DFT results

[r2SCAN+rVV10] trigonal Nb4Ca5O15 in P-3m1, #164: net spin moment = 0.00 Bohr magnetons per atom
[DFT-r2SCAN] hexagonal In6Ni4Y in P-6m2, #187: net spin moment = 0.00 Bohr magnetons per atom
[DFT-r2SCAN] AgNb2Se4 in Pnma: net spin moment = 0.00 Bohr magnetons per atom
[DFT-HSE06] monoclinic Ga4SiO8 in C2/m, #12: net spin moment = 0.00 Bohr magnetons per atom
[r2SCAN+U] betaII-FeLi2SiO4: net spin moment = 0.00 Bohr magnetons per atom
[HSE06+D3] tetragonal BeCdS2 in I-42d, #122: net spin moment = 0.00 Bohr magnetons per atom
[r2SCAN+U] Y3MoO7 in C2221 (remark: the magnetic order is undecided): net spin moment = 0.09 Bohr magnetons per atom
[DFT-r2SCAN] orthorhombic MgSrSi2 in Pnma, #62: net spin moment = 0.00 Bohr magnetons per atom
[DFT-r2SCAN] LiCN in Pnma: net spin moment = 0.00 Bohr magnetons per atom
[DFT-r2SCAN] orthorhombic SnCo5Fe2 in Pbam, #55: net spin moment = 1.78 Bohr magnetons per atom
[DFT-r2SCAN] CaMnFeGe2 in I-4m2: net spin moment = 0.00 Bohr magnetons per atom
[DFT-HSE06] cubic ZrHfEuBaO6 in F-43m, #216 (remark: the magnetic order is undecided): net spin moment = 0.70 Bohr magnetons per atom